DFT results

Ta2O5 (I4/mmm, No. 139) / optB88-vdW (remark: doubtful: it includes the strain energy of another functional's geometry) / total energy with respect to the Pmmn structure: 183.8 meV per atom